Computed values

* MnFe8Ni3 [Pmmm], at 7.5 GPa: r²SCAN largest Ni–ligand distance in the first coordination shell 2.460 angstrom, (V − V0)/V0 -3.773 %
* CoFe7B4 (cobalt iron boride) [Amm2, no. 38]: GGA-PBEsol electronic density of states near the Fermi level (within about 0.4 eV) 0.871 states/eV per atom, electron spin polarization in an energy window around EF -9.75 %, largest on-site spin moment 1.839 μ_B
* ZnSnP14 (zinc tin phosphide) [Pnma, no. 62], uniaxially strained by +1.5% along [010]: PET-MAD-S 1.6 (machine-learned potential) strain energy per atom 2.058 meV per atom, axial stress under uniaxial loading (tensile positive) 2.125 GPa
* Co5GaC2 (cobalt gallium carbide) [Immm, no. 71], +1% biaxial strain parallel to (001): GGA-PBEsol atomic volume 9 A^3/atom
* CuBeSe2 (copper beryllium selenide) [I-42d, no. 122]: PET-OMat-S (machine-learned potential) arithmetic mean of the Voigt and Reuss shear moduli 15.07 GPa, Hill-averaged Young's modulus 42.16 GPa, single-crystal elastic constant C11 84.37 GPa, single-crystal elastic constant C12 67.95 GPa, single-crystal elastic constant C13 60.84 GPa, single-crystal elastic constant C33 80.05 GPa
* CoSb3Se3S5 [Cm, no. 8]: SevenNet-0 (machine-learned potential) (remark: doubtful: it includes the strain energy of another functional's geometry) ΔHf -0.1 eV/atom
* La2MoO6 [I-42m], at 3 GPa: HSE06+BSE (remark: doubtful) binding energy of the lowest Q = 0 exciton 1.289 eV
* intermetallic Ta7W [C2/m, no. 12], shear strain of +2.25% between the [010] and [001] directions: EAM (force field) strain energy per atom 2.566 meV per atom, σ_shear 2.067 GPa